Calculated properties

We ran DFT (r2SCAN) on an O vacancy holding two H (charge +2) in amorphous In-Ga-Zn-O (In:Ga:Zn = 2:3:1) (remark: not checked against measurements; a learned potential made the glass; with the core hole its sign may differ; some sites include a lasting rearrangement of the glass) and found that its scatter (1σ) of the initial-state O 1s binding-energy shift (among 8 sites, each averaged over the O other than a hydroxyl's within 4 Å of the defect, relative to the same atoms without it) is 0.08 eV.

When an O vacancy holding two H (charge +2) in amorphous In-Zn oxide (In:Zn = 1:1) is calculated with DFT (r2SCAN) (remark: not checked against measurements; a learned potential made the glass; with the core hole its sign may differ; some sites aren't minima in HSE06; some sites include a lasting rearrangement of the glass), the scatter (1σ) of the initial-state O 1s binding-energy shift (among 7 sites, each averaged over the O other than a hydroxyl's within 4 Å of the defect, relative to the same atoms without it) is 0.07 eV.

We ran DFT (r2SCAN) on interstitial H (charge -1) in amorphous form of In2O3 (remark: not checked against measurements; a learned potential made the glass; with the core hole its sign may differ; some sites aren't minima in HSE06; some sites include a lasting rearrangement of the glass; most sites probably have a lower form) and found that its scatter (1σ) of the initial-state O 1s binding-energy shift (among 28 sites, each averaged over the O within 4 Å of the defect, relative to the same atoms without it) is 0.06 eV.